Calculated properties

## TiPt3Au2 in Cmmm
EAM (force field) results
shear modulus (VRH average): 33.66 GPa
polycrystalline Young's modulus (Hill): 95.42 GPa
Poisson's ratio (Hill): 0.417
speed of sound (longitudinal, polycrystalline): 3.672 km/s
S-wave velocity of the polycrystalline material: 1.382 km/s
Debye temperature derived from elastic moduli: 184.8 K

## Cd6S2Se3Te in No. 8, +1.6% isotropic strain within the (001) plane
GGA-PBEsol results
calculated minimum direct band gap: 0.308 eV

## AsRhS in No. 31
revTPSS results
calculated energy band gap: 0.16 eV
experiment: AsRhS (phase not stated): band gap 1.2 eV

## Cu3Se2 in No. 155, (0001) plane strained biaxially by +3.6%, remaining dimensions unchanged
PET-OMAD-S (machine-learned potential) results
strain energy: 20.32 meV per atom
average in-plane normal stress (+ tensile, − compressive): 5.105 GPa

## AgHRaS in No. 129
HSE results
volume per atom: 22.4 Å^3/atom

## Ba2Ag2Te2Se in C2/m
r²SCAN results
mass density: 5.738 g/cm3
mean nearest-neighbour distance: 2.874 Å
lattice parameter along the a axis: 15.17 Å
length of lattice vector b: 4.775 Å
cell parameter along the c axis: 7.052 Å
conventional unit-cell parameter β: 110.9 °

## AuScSn in No. 187
GGA-PBEsol results
lowest ω_opt(Γ) (< 0 if imaginary): 40.64 cm^-1

## Br3Cl3K2S in No. 42
DFT-LDA results
ΔE_f: -1.20 eV per atom

## Cu3O4P in No. 215
MS0 results
volume per atom: 11.2 Å^3/atom

## KSbSr in No. 194
DFT-LDA results
ΔE_f: -0.94 eV per atom

## Pd2Ge in P4/nmm
MS2 results
calculated energy band gap: 0.00 eV

## Zr2TaNbGe2 in Immm, +1.2% biaxial strain in the (001) plane
PET-OMAD-S (machine-learned potential) results
volume per atom: 18.5 Å^3/atom

## O12OsY6 in No. 148
GGA-PBEsol results
magnetization M: 0.11 μB per atom

## O6SrTa2 in No. 162, +2.4% isotropic strain within the (10-10) plane
r2SCANh results
calculated energy band gap: 5.77 eV
experiment: unstrained O6SrTa2 (phase not stated): band gap 4.4 eV (powder)

## cooperite (PtS), -1.5% isotropic strain within the (001) plane
GGA-PBEsol results
remark: doubtful
electron effective mass: 1.14 m₀

## AlB2InN4 in No. 156
r²SCAN results
onset of the high-absorption region (α ≥ 10/μm): 3.631 eV
optical reflectivity at a wavelength of 589 nm: 17.01 %
n(589 nm): 2.400
extinction coefficient at 589 nm: 0.094
n(193 nm): 2.503
extinction coefficient at 193 nm: 0.693

## C2H8ClNOPb in No. 2
r2SCAN+D3(BJ) results
volume per atom: 12.6 Å^3/atom

## Ag2O in No. 166
SCAN results
calculated energy band gap: 0.00 eV
experiment: Ag2O (Pn-3m): band gap 1.2 eV

## Al3GaP2Sb2 in No. 38, -3% axial strain along [001] at fixed cross-section
HSE results
calculated energy band gap: 1.13 eV

## AgCu2Sn4 in No. 12
HISS results
volume per atom: 21.1 Å^3/atom

## CsAuSe2 in P4/mbm, at 1 GPa
evGW0@r2SCAN results
calculated minimum direct band gap: 2.705 eV

## AlCu3Pt in No. 44
optPBE-vdW results
volume per atom: 13.4 Å^3/atom

## hexagonal NiO3Sr in No. 194, pressure: 3 GPa
vdW-DF results
volume per atom: 12.4 Å^3/atom

## Ru3PtGa4 in R-3m
GGA-PBEsol results
volume per atom: 13.6 Å^3/atom

## AgIn2MnTe4 in No. 121, -3% isotropic strain within the (001) plane
DFT-LDA results
magnetization M: 0.52 μB per atom

## cubic BaNbO3, +0.5% isotropic strain within the (111) plane
PET-MAD-S 1.6 (machine-learned potential) results
strain energy: 0.623 meV per atom
average in-plane normal stress (+ tensile, − compressive): 1.452 GPa

## AlF5Na2 in No. 71, fixed Ag2AlF5 cell
HSE06+BSE results
ground-state direct-exciton binding energy: 2.127 eV
photon energy of the first optically allowed exciton resonance: 6.938 eV
589 nm refractive index with excitonic contributions included: 1.360

## MgS2Zn in No. 26, under uniaxial strain of -3.6% in the [010] direction
PBEsol+D3(BJ) results
directional harmonic mean hole mass ⟨1/m_h*⟩⁻¹: 0.589 m₀

## Al5Cu3Ru in No. 119
HSE results
remark: doubtful: it includes the strain energy of another functional's geometry
ΔE_f: -0.02 eV per atom

## CaRhSe3 in No. 63, -1% isotropic strain within the (001) plane
MACE-MPA-0 (machine-learned potential) results
strain energy: 1.297 meV per atom
average in-plane normal stress (+ tensile, − compressive): -0.958 GPa

## Co2Fe7Mn3Pd2 in No. 99
r²SCAN results
mean density of states in a window of roughly ±0.4 eV centred on E_F: 0.759 states/eV per atom
spin polarisation in the vicinity of the Fermi level: -14.27 %

## AlInIr2Mg2Ti2 in No. 115, -0.5% isotropic strain within the (001) plane
MVS results
directional harmonic mean hole mass ⟨1/m_h*⟩⁻¹: 0.680 m₀
median optical transition energy: 2.797 eV